Simulation summary

Al₂Mo₃Fe [P3m1] by LAK (remark: not the ground state; doubtful: it includes the strain energy of another functional's geometry) => excess enthalpy over a mechanical mixture of P-3m1 Fe₂Al and P-3m1 Mo₂Al 107.8 meV per atom
FeMoAl [P-3m1] by LDA (remark: not the ground state; doubtful: it includes the strain energy of another functional's geometry) => excess enthalpy over a mechanical mixture of P-3m1 Fe₂Al and P-3m1 Mo₂Al 103.3 meV per atom